Calculated properties

We ran optB88-vdW//rev-vdW-DF2 on the reaction C2H4* → CH2CH* + H* on Ru(0001) (remark: the same calculation in rev-vdW-DF2 missed its lab check) and found that its forward barrier Ea,fwd, referenced to the adsorbed reactant is 0.32 eV and its transition-state level on the energy profile, with the gas-phase reactant as zero is -0.96 eV.
We ran rev-vdW-DF2 on the bond scission of adsorbed CH2CHCHCH2 that gives CH2CHCCH2* and H* on molybdenum (110) (remark: this method missed its lab check) and found that its forward barrier Ea,fwd, referenced to the adsorbed reactant is 0.35 eV and its transition-state level on the energy profile, with the gas-phase reactant as zero is -2.55 eV.